Calculated properties

At the HISS level, an O vacancy near the interface of SiO2 on the polar faces of GaN (4.4 Å into the amorphous SiO2 from interface 1, the Ga face, (0001), of GaN against SiO2, at a site bonded to 2 Si) (remark: one site in one model; a metastable level in HSE06; a nearby site is lower; a lower state of another sort isn't counted; the same calculation in HSE06 missed its lab check) shows a transition level above valence band of GaN (+1/0) of 1.81 eV.

At the HSE06 hybrid DFT level, an O vacancy with added H near the interface of Al2O3 on GaN(0001) (depth 0.8 Å in a-Al₂O₃ from interface 1 with the Ga face (0001) of GaN) (remark: one site in one model; the passivant doesn't stay bonded at the defect; includes a wider rearrangement of the stack; its depth differs with its charge; this method missed its lab check) shows a transition level above valence band of GaN (+3/+1) of 1.48 eV.